- ordered PtS₁.₂₅Se₀.₇₅ in Pm: PBE+D3(BJ) atomic volume 18.3 A^3/atom
- ruthenium cobalt silicide (RuCo₄Si₁₀) in C2/m, pressurized to 8 GPa: PBE atomic volume 12.6 A^3/atom
- ordered V₃Sn₀.₅Ge₀.₅ in P6̄m2: PET-OMAD-S (machine-learned potential) atomic volume 14.1 A^3/atom
- ZrSi₅C₆ in P3m1: GFN1-xTB (tight binding) atomic volume 12.2 A^3/atom